Simulation summary

Calculations on tetragonal SnTi2N3Br [P4/mmm, #123] with PBEsol yield a lattice constant a of 3.058 Å and a lattice constant c of 9.696 Å.
Calculations on a sheet of Hf2Zr2S5Se3 with PBEsol yield a lattice constant a of 3.653 Å, a lattice constant b of 12.64 Å, a mean distance to the nearest neighbour of 2.562 Å, a height between the outermost atoms of 3.284 Å and a mean distance from S to its 3 nearest neighbours of 2.539 Å.
With PBE+D3(BJ), we obtain for the neutral point defect v_{Fe} in hexagonal TaFeS4 [P-6m2, #187] (24-atom supercell, referenced to the pure elements) (remark: doubtful) a formation energy of 0.94 eV.
With PBE, we obtain for monoclinic ordered GeS0.5Se0.25Te0.25 [Pm, #6] a hole mass (harmonic mean over directions) of 0.361 m_e.
With SevenNet-0 (machine-learned potential), we obtain for tetragonal LaSiGeNbO8 [I-4m2, #119] a highest zone-centre vibration of the computed cell of 982.1 cm⁻¹ and an energy of mixing from LaSi2NbO8 and LaGe2NbO8 in the I-4m2 structure of -12.54 meV/atom.
With PBE, we obtain for rhombohedral ordered Ga0.2Al0.8P0.2As0.8(11-20) surface [R3m, #160] (6.0-Å-thick slab) an ionization energy of 5.35 eV.
Calculations on orthorhombic ordered SrHf0.5Zr0.5O3 [Pmna, #53] with MACE-MPA-0 (machine-learned potential) yield a volume of 14.2 Å³/atom.
Calculations on a thin film exposing the (111) face of aluminium (thickness ≈ 12 Å, Cu substituted for the outermost Al) with LDA yield a work function of 4.99 eV.
With LDA, we obtain for the (0001) surface of Pt2Si3 [P63/mmc] (18.1 Å film) a density of states within about 0.2 eV of the Fermi level of 0.317 states/eV per atom.
Calculations on orthorhombic copper silver sulfide(010) surface [Cmcm, #63] (6.7-Å-thick slab) with PBEsol yield a surface energy of 0.39 J/m2.
Calculations on orthorhombic AIS(010) surface (12.3-Å-thick slab) with SCAN (remark: doubtful: it includes the strain energy of another functional's geometry) yield a surface energy of 0.42 J/m2.
With PBEsol, we obtain for hexagonal Co3Ge2(11-20) surface [P-6m2, #187] (5.8-Å-thick slab) a net magnetic moment of 0.56 μB/atom.
With GLLB-SC, we obtain for a two-dimensional (2D) nanosheet of rhombohedral SnPS3 [R-3, #148] (1-layer-thick film) a calculated band gap of 2.82 eV.
Calculations on trigonal ordered Ga0.75Al0.25As0.5Sb0.5(11-20) surface [P3m1, #156] (6.3-Å-thick slab) with PBE+D3 (remark: doubtful: it includes the strain energy of another functional's geometry) yield a surface energy of 0.64 J/m2.
Calculations on arsenopyrite iron sulfarsenide(010) surface (14.0-Å-thick slab) with PBE (remark: doubtful) yield an ionization energy of 4.70 eV.
Calculations on the (110) surface of BSb [F-43m] (3.7 Å film) with PBE yield an ionization energy of 4.83 eV.